monoclinic Mg$_{2}$CdTe$_{3}$ (space group Cc), antisite Te on the Cd sublattice by r²SCAN+rVV10 with HSE06 band edges => (+/2+) double donor level above the valence band 0.31 eV, (+/2+) double donor level below the conduction band 2.40 eV, (0/+) donor level above the valence band 0.78 eV, (0/+) donor level below the conduction band 1.93 eV, (-/0) acceptor level above the valence band 1.81 eV, (-/0) acceptor level below the conduction band 0.90 eV
triclinic Sc$_{11}$Nb$_{3}$O$_{24}$ (space group P1), O-site N, site 1a at 0.59 0.66 0.62 by hybrid DFT (HSE06) => (2+/3+) triple donor level above the valence band 1.48 eV, (2+/3+) triple donor level below the conduction band 3.32 eV
orthorhombic La$_{3}$InO$_{6}$ (space group Cmc2$_{1}$), La interstitial by r²SCAN with HSE06 band edges (remark: further charges may be stable) => (+/3+) transition level above the valence band 2.92 eV, (+/3+) transition level below the conduction band 1.36 eV
α-Al$_{2}$O$_{3}$ (space group R-3c), interstitial Cu by hybrid DFT (HSE06) => (2+/3+) triple donor level above the valence band 0.78 eV, (2+/3+) triple donor level below the conduction band 7.33 eV, (+/2+) double donor level above the valence band 2.78 eV, (+/2+) double donor level below the conduction band 5.33 eV
tetragonal AgCu$_{2}$NbSe$_{4}$ (space group P-42m), Ag-site Sr by hybrid DFT (HSE06) => (0/+) donor level above the valence band 1.64 eV, (0/+) donor level below the conduction band 0.38 eV
monoclinic CaAgSbTe$_{3}$ (space group P2$_{1}$/m), Ca-site Dy by hybrid DFT (HSE06) (remark: 4f levels left out) => (-/+) transition level above the valence band 0.95 eV, (-/+) transition level below the conduction band 0.27 eV
6H-perovskite Ba$_{3}$MgSb$_{2}$O$_{9}$, vacant Sb site by r²SCAN with HSE06 band edges => (-/0) acceptor level above the valence band 1.87 eV, (-/0) acceptor level below the conduction band 2.95 eV, (2-/-) double acceptor level above the valence band 2.57 eV, (2-/-) double acceptor level below the conduction band 2.24 eV, (5-/4-) transition level above the valence band 3.11 eV, (5-/4-) transition level below the conduction band 1.71 eV
monoclinic BiScS$_{3}$ (space group P2$_{1}$/m), vacant S site, site 2e at 0.73 0.25 0.97 by hybrid DFT (HSE06) (remark: further charges may be stable) => (0/2+) transition level above the valence band 0.83 eV, (0/2+) transition level below the conduction band 0.99 eV
monoclinic KAgHfTe$_{2}$Se (space group P2$_{1}$/m), Se-site N by hybrid DFT (HSE06) => (-/0) acceptor level above the valence band 0.03 eV, (-/0) acceptor level below the conduction band 0.59 eV
HgCd3S4 (space group P-43m), S on Cd's site by hybrid DFT (HSE06) => (2+/3+) triple donor level above the valence band 0.09 eV, (2+/3+) triple donor level below the conduction band 1.58 eV, (+/2+) double donor level above the valence band 0.10 eV, (+/2+) double donor level below the conduction band 1.57 eV, (0/+) donor level above the valence band 0.80 eV, (0/+) donor level below the conduction band 0.87 eV
monoclinic InGaZnO$_{4}$ (space group P2/m), complex formed by In-site Sn and a vacant Ga site, an ordered alloy by hybrid DFT (HSE06) (remark: Sn_In–v_Ga(+3) can rearrange into a lower defect; the host may rearrange around Sn_In–v_Ga(+3); Sn_In–v_Ga(+2) can rearrange into a lower defect; the host may rearrange around Sn_In–v_Ga(+2)) => (2+/3+) triple donor level above the valence band 0.41 eV, (2+/3+) triple donor level below the conduction band 2.57 eV
Ag2MgSiS4 (space group I-4), Ni on Mg's site by hybrid DFT (HSE06) => (-/0) acceptor level above the valence band 1.93 eV, (-/0) acceptor level below the conduction band 1.00 eV
10H-SiC (space group P3m1), interstitial Li by r²SCAN with HSE06 band edges => (0/+) donor level above the valence band 2.84 eV, (0/+) donor level below the conduction band 0.06 eV
monoclinic CaAgScS$_{3}$ (space group P2$_{1}$/m), Ca-site Ho by hybrid DFT (HSE06) (remark: 4f levels left out) => (0/+) donor level above the valence band 1.54 eV, (0/+) donor level below the conduction band 0.02 eV
monoclinic PtTeSe$_{4}$ (space group C2/m), Se-site N, site 4i at 0.13 0 0.35 by r²SCAN+rVV10 with HSE06 band edges => (-/0) acceptor level above the valence band 0.01 eV, (-/0) acceptor level below the conduction band 0.42 eV
zinc blende AlAs (space group F-43m), complex formed by interstitial H and interstitial H by hybrid DFT (HSE06) (remark: at or just beyond a band edge in HSE06) => (2-/0) transition level above the valence band 2.17 eV, (2-/0) transition level below the conduction band -0.08 eV
2H-MoS2 (space group P63/mmc), I on S's site by r²SCAN+rVV10 with HSE06 band edges => (0/+) donor level above the valence band 1.04 eV, (0/+) donor level below the conduction band 0.44 eV, (-/0) acceptor level above the valence band 1.35 eV, (-/0) acceptor level below the conduction band 0.12 eV
tetragonal PbTiO$_{3}$, vacant Ti site by hybrid DFT (HSE06) => (3+/4+) transition level above the valence band 0.03 eV, (3+/4+) transition level below the conduction band 3.09 eV, (+/3+) transition level above the valence band 0.05 eV, (+/3+) transition level below the conduction band 3.07 eV, (0/+) donor level above the valence band 0.23 eV, (0/+) donor level below the conduction band 2.90 eV
ZnIn2Te3Se (space group P1), Sn on In's site, site 1a at 0.24 0.76 0.48 by DD-RSH-CAM => (0/+) donor level above the valence band 1.32 eV, (0/+) donor level below the conduction band 0.57 eV, (-/0) acceptor level above the valence band 1.44 eV, (-/0) acceptor level below the conduction band 0.46 eV
delafossite YCuO$_{2}$ (space group R-3m), Y-site Dy by hybrid DFT (HSE06) (remark: further charges may be stable; 4f levels left out) => (2-/0) transition level above the valence band 3.54 eV, (2-/0) transition level below the conduction band 0.38 eV
Bi3Al5O12 (space group Ia-3d), N on O's site by r²SCAN with HSE06 band edges (remark: further charges may be stable) => (-/0) acceptor level above the valence band 1.11 eV, (-/0) acceptor level below the conduction band 3.25 eV
orthorhombic Mg$_{3}$MoN$_{4}$ (space group Pmn2$_{1}$), N-site C, site 4b at 0.23 0.68 0.6 by r²SCAN with HSE06 band edges => (0/+) donor level above the valence band 0.98 eV, (0/+) donor level below the conduction band 3.28 eV, (-/0) acceptor level above the valence band 1.72 eV, (-/0) acceptor level below the conduction band 2.53 eV
hexagonal CuSCN (space group P6$_{3}$mc), S-site P by r²SCAN with HSE06 band edges => (-/0) acceptor level above the valence band 1.19 eV, (-/0) acceptor level below the conduction band 2.01 eV
rutile SnO$_{2}$, O-site Cl by hybrid DFT (HSE06) (remark: further charges may be stable) => (0/+) donor level above the valence band 2.82 eV, (0/+) donor level below the conduction band 0.03 eV [expt.: SnO2 (rutile, P42/mnm): defect level below the conduction band = 0.12 eV (for Cl, donor)]